First-principles data

[MACE-MPA-0 (machine-learned potential)] RhAsS (P2_13): volume = 16.8 Å³/atom
[r2SCAN meta-GGA] In2Al2As3Sb (Cm): volume = 27.0 Å³/atom